X2 phase yttrium orthosilicate, F atom occupying an O lattice site (FO), Wyckoff position 8f (0.09, 0.5, 0.14), at the chemical potential limit most favorable to the defect by r²SCAN with HSE06 band edges → formation energy with the Fermi level at midgap 0.17 eV